crystal	symmetry	system	method	remark	result
gas-phase dissociation GeMe3(dmae)⁺ → GeMe2(dmae) + CH3⁺	-	dmae: 2-dimethylaminoethoxo	ωB97M-V//ωB97X-D3(BJ)	not checked against measurements	ΔE of dissociation at 0 K 5.86 eV
initially clean Cu(100) after adsorption of 3.9 O atoms per nm²	-	surface area of 1.01 nm² per cell	r2SCAN+rVV10	-	n<sub>bb</sub>,broken per simulation cell 0.0
native oxide of molybdenum, modeled as amorphous MoO<sub>3</sub> with 4.1 OH per nm²	-	reaction [C4H9O3P]H* + MoO2Cl2 → [C4H9O3P]MoO2Cl* + HCl at a full inhibitor layer of butylphosphonic acid (bound by BuPO3H2 + OH* → PC4H10O3* + H2O; 3.4 per nm²), less one molecule per cell,, A = 1.46 nm² per cell	HSE06-D3(BJ)//r2SCAN+rVV10	not checked against measurements; one patch of a glass that a learned potential made; the reference layer relaxed to a lower form	E(adsorbed products) − E(separated reactants) -0.71 eV
amorphous In-Ga-Zn oxide (In:Ga:Zn = 2:2:1)	-	Ga atom (bonded to 5 O at 1.84 to 2.05 Å), defect-free, quenched sample 7	HSE06 on r2SCAN geometries	such values missed their lab check; a learned potential made the glass	gallium-71 quadrupolar coupling C_Q -8.1 MHz
W	Im-3m	stretched along [100] with all other stress components relaxed to a constant 4 GPa hydrostatic pressure, stress and strain in excess of their hydrostatic values	r2SCAN meta-GGA	-	strain enthalpy at 15% tensile strain 320.5 meV per atom; strain enthalpy at 17.5% tensile strain 394.7 meV per atom; strain enthalpy at 20% tensile strain 464.0 meV per atom
the first intermediate in the aqueous cleavage of the Si-O bond of SiF3-OSi(OH)3 (a cluster model of SiO2) by two HF	-	3 further explicit waters, etchant at 1 mol/L, its parts already together, associative path; at this point: adduct	ωB97M-V/SMD//B3LYP-D4	-	WBI of the Si–O bond to the leaving group 0.67; IAO atomic charge at the Si centre 2.06 e; leaving-oxygen IAO charge -1.03 e
zinc-blende GaP	F-43m	N hopping between interstitial positions, path: the lowest for long-range travel, charge 0	GGA-PBEsol	not checked against measurements	diffusion barrier 1.05 eV; migration volume ΔV<sub>m</sub> = ∂E<sub>m</sub>/∂P -0.6 Å^3; lowest slope of migration energy vs. tensile biaxial strain in the (001) plane among hop orientations -47 meV/%; biaxial strain sensitivity of the activation energy for migration, (001) plane, tension positive, signed maximum over orientations 105 meV/%; minimum strain derivative of the migration barrier over orientations, uniaxial stress along [110] (tensile strain positive) -23 meV/%; highest change in migration barrier per unit tensile strain over all orientations, uniaxial stress along [110] 65 meV/%
surface reaction CH<sub>3</sub>CH_ads → CH<sub>3</sub>_ads + CH_ads over Ir(211)	-	-	harmonic transition-state theory on r2SCAN+rVV10//rev-vdW-DF2	the same calculation in rev-vdW-DF2 missed its lab check on barriers	lg(k<sub>fwd</sub>/s⁻¹) at 200 °C 3.2; lg(k<sub>fwd</sub>/s⁻¹) at 300 °C 4.9; lg(k<sub>fwd</sub>/s⁻¹) at 400 °C 6.1; log10 of the reverse rate constant in s⁻¹ at 300 °C, per site at unit coverages 0.1